Simulation summary

orthorhombic Y4Sb3Te in Pmmm, orthorhombic was studied in r2SCAN+rVV10, where its resistivity times mean free path along worst axis equals 30.7 ×10⁻¹⁶ Ω m². trigonal Ti3CNS in P-3m1, trigonal was studied in r2SCAN, where its nearest neighbours (Ti–C) equals 2.10 Å, its nearest neighbours (Ti–N) equals 2.13 Å and its nearest neighbours (Ti–S) equals 2.47 Å. orthorhombic calcium tantalum nitride (CaTa4N6) in Cmcm, orthorhombic was studied in r2SCAN, where its wavelength (dip in reflectance) equals 410 nm and its reflectance (dip in reflectance) equals 28 %. Within r2SCAN+rVV10, rhombohedral GdBrF2 in R-3m, rhombohedral is found to have a volume of 18.0 Å³ per atom.